Computed values

With HSE06 on r2SCAN geometries, we obtain for an O atom (bonded to 3 In and 1 Ga; 2.73 Å from the defect) at an O vacancy with one H 2.8 Å away (charge -1; as H on metal; the missing O was bonded to 2 In and 2 Ga; the metals nearest to the vacant site are In at 1.8 Å, Ga at 1.9 Å, In at 2.2 Å, Ga at 2.5 Å and Ga at 3.6 Å) in amorphous In-Ga oxide (In:Ga = 2:1) (remark: such values missed their lab check; a learned potential made the glass; metals trap two of the electrons, and in HSE06 such forms are almost never as stable as charge +1; includes a lasting rearrangement of the glass) a quadrupole coupling C_Q of ¹⁷O of 3.46 MHz. With HISS, we obtain for V_O near an interface of the Al-doped HfO$_{2}$/SiO$_{2}$/Si(001) stack (0.2 Å into the amorphous HfO2 from interface 3, the second interface of SiO2 with HfO2, total charge +1, reaction: H in the O vacancy → the vacancy + H on a nearby anion) (remark: one path at one site in one model; an end point may not be fully relaxed; the path dips below its end; the products have a lower arrangement; not checked against measurements) a reaction energy (final less initial state) of 1.79 eV. Calculations on a Cl substitutional in Si (charge 0, spin 1/2, about C1 symmetry, nucleus: Cl with 1 Si at 2.15 Å, part of the defect, 3.02 Å from the atom with the most spin) with PBEsol on HSE06 geometries (remark: may be spin-contaminated) yield a quadrupole coupling eQVzz/h of ³⁵Cl of -26.7 MHz and a net spin on the atom (in its Voronoi cell) of 0.038 electrons. Calculations on Co(CH$_{2}$CCH$_{2}$)(CO)$_{2}$* dissociation into Co(CH$_{2}$CCH$_{2}$)(CO)* and CO* on Co(0001) with r2SCAN+rVV10//rev-vdW-DF2 (remark: the same calculation in rev-vdW-DF2 missed its lab check; its magnetic state may differ from rev-vdW-DF2's; the saddle has no imaginary mode on a rigid slab; an earlier saddle may be higher) yield an activation barrier from the adsorbed reactant of 0.06 eV. With hybrid DFT (HSE06), we obtain for an O vacancy with one H 3.0 Å away (charge 0; as a hydroxyl; the missing O was bonded to 1 In and 2 Ga; the metals nearest to the vacant site are Ga at 1.4 Å, In at 1.7 Å, Ga at 1.7 Å, Ga at 3.3 Å and Ga at 3.4 Å) in amorphous In-Ga-Zn-O (In:Ga:Zn = 1:4:1) (remark: not checked against measurements; a learned potential made the glass; it may ionize in a larger cell) an energy relative to the mean of the two neighbouring charge states (positive if this form is never stable) of -0.61 eV. Calculations on H$_{3}$PO$_{4}$-induced splitting of WO$_{2}$(OH)-OWO$_{2}$OH (WO$_{3}$ model cluster) at its W–O bond under aqueous conditions (microsolvated by 2 additional H2O, etchant at 1 M, associative route (new group binds the metal first), not the lowest identified) with ωB97M-V/C-PCM//B3LYP-D4 (remark: this method missed its lab check; rough, as a constrained structure stands in for a saddle; the metal has fewer neighbors than in many solids, so may react far more easily than its film; the metal may hold too few waters; ωB97M-V's barriers on metals are below measured ones; forms with a further bridge, which can be much lower, were left out) yield a Gibbs energy barrier at 25 °C (largest rise from the reactants or any minimum reached first) of 79.5 kJ/mol. With r2SCAN+rVV10, we obtain for Si(OEt)4 adsorbed on Si0.5Ge0.5(100), with OH on each dimer's Si and H on its Ge, on alternate sides of the row (molecularly adsorbed at 0.82 per nm²) (remark: not checked against measurements; one random arrangement of the alloy) an adsorption energy (negative if bound) of -1.04 eV. With harmonic transition-state theory on rev-vdW-DF2, we obtain for the surface reaction CH$_{3}$CH$_{2}$I_ads → CH$_{2}$CH$_{2}$I_ads + H_ads on Mo(110) with 5.3 × 10¹⁴ cm⁻² of preadsorbed Br (1.12 nm² surface supercell) (remark: this method missed its lab check on clean surfaces' barriers; the layer rearranges into a higher form than its reference, and a lower one may exist; an adsorbed state may be short-lived; the saddle is mainly another motion than the bond's breaking; further bonds break past the saddle) a log10 of the backward rate constant in s⁻¹ (300 °C, per site at unit coverages) of 11.9. Calculations on an interstitial Ni atom in organosilicate glass (SiCOH) with a single methyl group per Si (q = -1, E$_{F}$ = E$_{g}$/2 above the VBM, average of the lowest-energy sites of all cells) with r2SCAN+rVV10 on r2SCAN geometries (remark: not checked against measurements; the glass is a bond-switching model) yield a solution energy (against bulk Ni) of 4.83 eV and a solution energy (against a free Ni atom) of -0.02 eV. Calculations on a Zn atom (bonded to 4 O; 2.70 Å from the defect) at interstitial H (charge -1; as H on metal; nearest metals Zn at 1.6 Å, Zn at 1.6 Å, Zn at 2.6 Å, Zn at 2.7 Å and Zn at 2.9 Å) in amorphous indium zinc oxide with an atomic In:Zn ratio of 1:5 with HSE06 on r2SCAN geometries (remark: such values missed their lab check; a learned potential made the glass; the structure isn't a minimum in HSE06; usually not the lowest form at this charge; includes a lasting rearrangement of the glass) yield a quadrupole coupling C_Q of ⁶⁷Zn of 10.5 MHz. Calculations on O-site N in tetragonal rutile O$_{2}$Sn (overall spin moment 2 μB when the defect charge is +3, 1 μB when it is +2) with DD-r2SCAN (remark: it has rearranged away from the named sites; one charge is never the lowest (negative U); such barriers missed their lab check, and real ones can be far lower) yield a Marcus capture barrier (electron capture at charge +3) of 0.17 eV, a classical capture barrier from the configuration-coordinate curves (hole capture at charge +2) of 0.01 eV and a Marcus capture barrier (hole capture at charge +2) of 0.02 eV. Calculations on wurtzite AlN with Y on 33.3% of the cation sites ((0001) film at +1% biaxial strain, one quasi-random Al32Y16N48 cell, lowest unconstrained path found for polarization reversal in 48 formula units) with HSE06 on r2SCAN+rVV10 geometries (remark: not checked against measurements) yield a switching barrier of 24.3 meV per formula unit. With RPBE//rev-vdW-DF2, we obtain for the elementary step Al(CH$_{3}$)$_{3}$* → Al(CH$_{3}$)$_{2}$* + CH$_{3}$* on the Rh(111) surface precovered by acetylacetonate (1.3 per nm²) (1.57 nm² cell, acac: acetylacetonate) (remark: the top lies below the separated reactants or products) an activation barrier from the adsorbed reactant of -0.12 eV and an energy of the transition state relative to the gas-phase reactant of -0.72 eV. With LAK on r2SCAN geometries, we obtain for an O atom (bonded to 3 In and 1 Zn; 2.82 Å from the defect) at an O vacancy with one H 4.1 Å away (charge +1; as H on metal; the missing O was bonded to 4 In; the metals nearest to the vacant site are In at 2.2 Å, In at 2.3 Å, In at 2.5 Å, In at 2.7 Å and Zn at 2.9 Å) in amorphous indium zinc oxide with an atomic In:Zn ratio of 5:1 (remark: such values missed their lab check; a learned potential made the glass; the sign means little, as η is near 1) a quadrupole coupling C_Q of ¹⁷O of -1.80 MHz. Calculations on the elementary step WCl$_{5}$(ads) + Si(ads) → WCl$_{4}$(ads) + SiCl(ads) on Si-terminated tetragonal WSi$_{2}$(112) at a precoverage of 14.5 Si nm⁻² (1.24 nm² surface supercell) with harmonic transition-state theory on RPBE//rev-vdW-DF2 (remark: the barrier may be too high, as the path starts above the reactants' lowest state; the surface itself rearranges; the search may have missed a lower arrangement of the layer; the path may rise further; only an estimate, as no saddle converged; further bonds break past the saddle) yield a log10 of the forward rate constant in s⁻¹ (200 °C, per site at unit coverages) of -7.2, a log10 of the forward rate constant in s⁻¹ (300 °C, per site at unit coverages) of -3.8 and a log10 of the forward rate constant in s⁻¹ (400 °C, per site at unit coverages) of -1.3. Calculations on O-site C next to Hf-site Sc in ordered Hf$_{0.5}$Zr$_{0.5}$O$_{2}$ in Pc (polar orthorhombic polymorph, (001) planes occupied alternately by hafnium and zirconium, defect of net charge +1 at the oxygen position 2.04 to 2.13 Å from 2 Hf and 2.17 Å from 1 Zr) with DFT (r2SCAN) (remark: such values missed their lab check, which had only other elements; the ground state's spin is unsure) yield an initial-state Hf 4f binding-energy shift from the perfect crystal (one atom 2.8 Å from the defect's centre) of 0.28 eV, an initial-state Zr 3d binding-energy shift from the perfect crystal (one atom 3.2 Å from the defect's centre) of -0.47 eV, an initial-state Zr 3d binding-energy shift from the perfect crystal (one atom 3.3 Å from the defect's centre) of 0.23 eV, an initial-state Zr 3d binding-energy shift from the perfect crystal (one atom 3.9 Å from the defect's centre) of 0.31 eV and an initial-state Zr 3d binding-energy shift from the perfect crystal (one atom 5.4 Å from the defect's centre) of 0.34 eV. With harmonic transition-state theory on optB88-vdW//rev-vdW-DF2, we obtain for the Al(N(CH$_{3}$)$_{2}$)3I* → Al(N(CH$_{3}$)$_{2}$)2I* + N(CH$_{3}$)$_{2}$* step on Al-terminated ZrAl$_{3}$(110) in the D0₂₃ (tI16) structure (remark: the same calculation in rev-vdW-DF2 missed its lab check on barriers) a log10 of the forward rate constant in s⁻¹ (200 °C) of 7.7, a log10 of the forward rate constant in s⁻¹ (300 °C) of 8.4, a log10 of the forward rate constant in s⁻¹ (400 °C) of 8.9 and a log10 of the backward rate constant in s⁻¹ (300 °C, per site at unit coverages) of -1.3. With rev-vdW-DF2//r2SCAN+rVV10, we obtain for the reaction SiHCl2* → SiHCl* + Cl* (decomposition of an adsorbed fragment; the group's Cl moves to a surface Ge atom that is bonded to its site, and its Si atom bonds to a surface Ge atom that is bonded to its site) at neighbouring atoms of two dimers in one row (Ge-SiHCl2 and Ge-H) on otherwise clean Ge(001)-(2×1) surface (surface cell area 2.56 nm²) (remark: not checked against measurements; a state with two lone dangling bonds may have a lower, spin-polarized form; the reference surface relaxed to a lower form) a reaction energy of 0.53 eV. With TASK on r2SCAN geometries, we obtain for ZnSe (F-43m) with As on 6.25% of the Se sites (1.4×10²¹ cm⁻³) (periodic array of neutral dopants, at the undoped r2SCAN lattice, no spin-orbit coupling) (remark: the same calculation in HSE06 missed its lab check) a calculated change in the band gap on doping (between the host-like band edges) of -0.172 eV. With HISS, we obtain for C on La's site in hexagonal La2O3 in P-3m1 (net spin 2 μB at charge +3 and 1 μB at charge +2) (remark: the same atoms are lower as another defect; from an extrapolated curve; such barriers missed their lab check, and real ones can be far lower) a classical capture barrier from the configuration-coordinate curves (electron capture at charge +3) of 2.46 eV. With PBE0-D3(BJ), we obtain for the gas-phase reaction Pt(CH3)3Cp → Pt(CH3)2 + cyclo[CH(CH3)CHCHCHCH] (remark: the same calculation in ωB97M-V missed its lab check on main-group barriers) an activation entropy at 298 K and 1 bar (one step) of -14 J/(mol K). Calculations on Be diffusion by exchange with a vacancy in cubic HfN in Fm-3m (substituting for Hf, as a complex with a vacant Hf site) with DFT (r2SCAN) yield a Bader charge of Be (in the lowest state) of 1.67 e, a magnetic moment of Be (in the lowest state) of 0 μB, a relaxation volume (in the lowest state) of -4.5 Å³ and a shortest Be-N distance (in the lowest state) of 1.59 Å. With HSE06 on r2SCAN+rVV10 geometries, we obtain for m-phase HfO$_{2}$ (P21/c) with a titanium content of 12.5% of all cations (ε$_{xx}$ = ε$_{yy}$ = +2% referred to the polar phase's (111) plane, this phase's own lowest-energy orientation, one SQS realization, Hf$_{28}$Ti$_{4}$O$_{64}$) (remark: not checked against measurements) an energy relative to the polar Pca21 film of 3.1 meV per formula unit. With r2SCAN ΔSCF on r2SCAN+rVV10 geometries, we obtain for a C atom (in C10H29N5Ta; bonded to 3 H and N; C-N 1.46 Å; one of 7 alike) of reacted Ta(NMe2)5 (split into C8H23N4Ta (on N and Si), H (on N) and C2H6N (on Si)) on clean β-Si$_{3}$N$_{4}$(0001) surface (adsorption density 0.67 nm⁻²) (remark: not checked against measurements; the surface is metastable, as it has a lower form; other products may be lower) a core-level C 1s binding-energy shift (relative to C bonded to 3 H and N in gaseous Ta(NMe2)5) of 0.85 eV, an initial-state part of the C 1s shift (relative to C bonded to 3 H and N in gaseous Ta(NMe2)5) of 1.90 eV and a final-state (screening) part of the C 1s shift (relative to C bonded to 3 H and N in gaseous Ta(NMe2)5) of -1.05 eV.